Calculated properties

Formula & System & Method & Result \\
\hline
the reactant complex of the gas-phase protolysis Rh(EtCp)(cod) + HCOOH → Rh(HCOO)(cod) + EtCpH & singlet; EtCpH: 1-ethylcyclopentadiene, cod: 1,5-cyclooctadiene & ωB97X-D3(BJ) & length of the Rh–C bond that is cleaved in the reaction 2.20 angstrom; Rh-C Mayer bond order (bond broken by the reaction) 1.84; length of the H–O bond that is cleaved in the reaction 0.99 angstrom; H-O Mayer bond order (bond broken by the reaction) 0.86; Rh-O internuclear distance for the bond formed in going from reactants to products 3.49 angstrom; Mayer bond index of the Rh-O bond that the reaction creates 0.00 \\
gas-phase protolysis Rh(EtCp)(CO)2 + CH₃SH → Rh(CH₃S)(CO)₂ + EtCpH & EtCpH: 1-ethylcyclopentadiene & ωB97X-D3(BJ) & bond length r(Rh–C) (reactant 1, reacting bond) 2.22 angstrom; first-reactant Mayer bond order for the Rh–C bond that undergoes reaction 1.67; net charge on the Rh atom in reactant 1 by Hirshfeld partitioning 0.21 e; separation between the H and S atoms of the second reactant's reacting bond 1.34 angstrom; Mayer bond order in reactant 2 of the H–S bond involved in the reaction 0.98 \\
gas-phase protolysis Rh(EtCp)(cod) + CH3OH → Rh(CH3O)(cod) + EtCpH & EtCpH: 1-ethylcyclopentadiene, cod: 1,5-cyclooctadiene & ωB97X-D3(BJ) & bond length r(Rh–C) (reactant 1, reacting bond) 2.21 angstrom; first-reactant Mayer bond order for the Rh–C bond that undergoes reaction 1.80; net charge on the Rh atom in reactant 1 by Hirshfeld partitioning 0.35 e; separation between the H and O atoms of the second reactant's reacting bond 0.96 angstrom; Mayer bond order in reactant 2 of the H–O bond involved in the reaction 0.98 \\
product complex of the gas-phase protolysis Rh(MeCp)(chd) + PH3 → Rh(PH2)(chd) + MeCpH & singlet; MeCpH: 1-methylcyclopentadiene, chd: 1,3-cyclohexadiene & ωB97X-D3(BJ) & length of the Rh–C bond that is cleaved in the reaction 2.15 angstrom; Rh-C Mayer bond order (bond broken by the reaction) 2.03; length of the H–P bond that is cleaved in the reaction 2.49 angstrom; H-P Mayer bond order (bond broken by the reaction) 0.00; Rh-P internuclear distance for the bond formed in going from reactants to products 2.40 angstrom; Mayer bond index of the Rh-P bond that the reaction creates 0.81 \\